DFT results

With HSE06 hybrid DFT, we obtain for a C substitutional on O next to a Sc substitutional on Hf in ordered Hf₀.₅Zr₀.₅O₂ (space group Pc) (polar orthorhombic phase, Hf and Zr in alternate (001) planes, charge 0, spin 1/2, on the O site with 2 Hf and 1 Zr at a mean 2.11 Å, about C1 symmetry, nucleus: Hf with 6 O at 2.09 to 2.39 Å and 1 C at 2.23 Å, 2.23 Å from the atom with the most spin) (remark: this charge is never the stable one; the isotropic part lacks core polarization) an isotropic ¹⁷⁷Hf hyperfine coupling a of 211 MHz and an axial ¹⁷⁷Hf hyperfine coupling b (A∥ = a + 2b) of 16.6 MHz. Calculations on an Y substitutional on Hf next to the H interstitial in HfSiO₄ (space group I4₁/amd) (charge +1, spin 1/2, about C1 symmetry, nucleus: Hf with 8 O at 2.05 to 2.30 Å, 2.18 Å from the atom with the most spin) with PBEsol on HSE06 geometries (remark: the isotropic part lacks core polarization) yield an isotropic ¹⁷⁷Hf hyperfine coupling a of -9.36 MHz and an axial ¹⁷⁷Hf hyperfine coupling b (A∥ = a + 2b) of -0.35 MHz. Calculations on a La substitutional on Hf next to the Cu interstitial in monoclinic HfO₂ (space group P2₁/c) (charge -1, spin 1/2, about C1 symmetry, nucleus: Hf with 7 O at 2.08 to 2.25 Å and 1 Cu at 2.59 Å, 2.59 Å from the atom with the most spin) with HSE06 hybrid DFT (remark: hardly checked against measurements for such a metal; this charge is never the stable one; the orbital term is left out, and may be large; the isotropic part lacks core polarization) yield an isotropic ¹⁷⁷Hf hyperfine coupling a of 16.9 MHz and an axial ¹⁷⁷Hf hyperfine coupling b (A∥ = a + 2b) of 6.39 MHz.